Q: What does PBEsol ΔSCF on r²SCAN+rVV10 geometries give for a Cl atom (in Cl5W; bonded to W; Cl-W 2.26 Å; one of 2 alike) of reacted WCl6 (split into Cl5W (on Hf and O) and Cl (on Hf)) on clean (-111) face of HfO2 in the monoclinic phase (coverage 0.76 per nm²) (remark: not checked against measurements; other products may be lower; less sure, as electrons probably drifted into a level that the hole pulls down)?
A: The Cl 2p3/2 BE shift (reference: Cl attached to W in WCl6 vapor) is -1.17 eV.